Computed values

| Compound | Space group | Theory | net magnetic moment μ [μB/atom] |
|---|---|---|---|
| V₄IrCr₃Ca₈O₂₄ | P1̄ | r2SCAN+U | 0.0 |
| MnFe2GeO6 | R3 | r2SCAN+U | 0.5 |